DFT results

formula & space group & case & measured & functional & remark & result \\
\hline
Mo-Ni-Au compound MoNiAu2 & P4mm & (110) surface, 7.8 Å film & - & HSE12 & doubtful: it includes the strain energy of another functional's geometry & E_surf 1.49 J/m² \\
MgZrPtPd & F-43m & (110) surface, 11.4 Å film & - & EAM (force field) & - & E_surf 1.46 J/m² \\
indium gallium selenide In3GaSe4 & R3m & Br-for-Se substitution (site 3 of 4), 1 in 16 & - & HSE06+D3(BJ) & doubtful: it includes the strain energy of another functional's geometry & energy of substitution 0.94 eV \\
(110)-oriented zinc-blende ZnTe surface & - & 4.3 Å film & surface energy = 0.56 J/m² ((110) face, fracture energy, fracture experiments) & PBEsol & - & E_surf 0.28 J/m² \\
(100)-oriented Ca2 Cu1 Fe1 O3 Se1 surface & P4/nmm & 3.8 Å film & - & HSE03 & - & largest local magnetic moment (spin contribution) 3.796 Bohr magnetons \\
Ta-V-Sn compound Ta3V4Sn & P4/mmm & neutral Sn-on-vanadium antisite defect, 32-atom cell & - & r²SCAN+SOC & - & N(E) within ~0.4 eV of E_F 1.025 states/eV per atom \\
KSrBr3 & Cmcm & (100) surface, 8.8 Å film & - & vdW-DF-C09 & - & ionization potential (IP) 6.03 eV \\
tantalum germanide TaGe2 & P6222 & (11-20) surface, 6.6 Å film & - & PBEsol & - & E_surf 1.75 J/m² \\
Se3 Sn2 Te1 & Pmn21 & 2D slab, 2 layers & - & r²SCAN+D3(BJ) & doubtful & ionization potential (IP) 5.42 eV \\
Cu-Zn compound Cu7Zn2 & P-62m & neutral Cu vacancy (12-fold site), 27-atom cell, Zn-rich & - & PBEsol & doubtful & defect formation enthalpy ΔH_f 0.87 eV \\
Cu2Sb3 & R-3c & (10-11) surface, 5.6 Å film & - & HSE06 & doubtful & N(E) within ~0.2 eV of E_F 0.168 states/eV per atom \\
iron germanide Fe2Ge3 & P-4c2 & neutral Fe vacancy (site 2 of 3), 40-atom cell, Ge-rich & - & r2SCAN & - & defect formation enthalpy ΔH_f 1.64 eV \\
yttrium copper oxide YCuO3 & Pbcm & S-for-O substitution (next to 2 Cu), 1 in 24 & - & TM & doubtful: it includes the strain energy of another functional's geometry & energy of substitution 2.22 eV \\
barium palladium phosphide BaPd2P4 & I4/mmm & (100) surface, 3.4 Å film & - & PET-OMat-S (machine-learned potential) & - & E_surf 0.70 J/m² \\
rubidium thorium silver selenide Rb2ThAg2Se4 & C2/m & - & - & PBEsol & - & compression modulus 33 GPa \\
Ti-Rh compound TiRh3 & Pm-3m & Pt-for-Ti substitution, 1 in 8 & - & optB86b-vdW & - & N(E) within ~0.4 eV of E_F 0.914 states/eV per atom \\